We ran r²SCAN on tetragonal PbSiGe2 in P-4m2 (remark: doubtful: it includes the strain energy of another functional's geometry) and found that its heat of formation is 0.22 eV per atom.
We ran PET-OMAD-S+D3(BJ) (machine-learned potential) on trigonal SnZrS4 in P-3m1 (remark: without LO-TO splitting) and found that its maximum zone-center phonon frequency (no LO-TO splitting) is 357 cm⁻¹.